{"formula": "CoIr5Cu2Al6", "sg": "Pm", "xc": "MACE-MPA-0 (machine-learned potential)", "energy of mixing from Co3CuAl3 and Ir3CuAl3 in the R3m structure [meV/atom]": -1.006}